Simulation summary

Calculations on tetragonal Sr2CoTcO6(100) surface (I4/m) (8.2 Å slab) with DFT (PBEsol) (remark: not the ground state) yield a density of states within about 0.2 eV of the Fermi energy of 0.427 states/eV per atom, a spin polarization ratio near the Fermi energy of -94.23 % and a largest local spin magnetic moment μ_spin of 2.313 Bohr magnetons.

With DFT-LDA, we obtain for the (10-10) surface of Mg2FeGa3 (P63/mmc) (13.5 Å film) a density of states within about 0.2 eV of the Fermi energy of 0.451 states/eV per atom and a largest local spin magnetic moment μ_spin of 1.376 Bohr magnetons.

Calculations on the (311) surface of PtIn2 (Fm-3m) (7.7 Å film) with DFT (r2SCAN) yield a density of states within about 0.2 eV of the Fermi energy of 0.489 states/eV per atom.

Calculations on Pd3Cu (P63/mmc) with r2SCAN+SOC yield a density of states within about 0.2 eV of the Fermi energy of 1.127 states/eV per atom.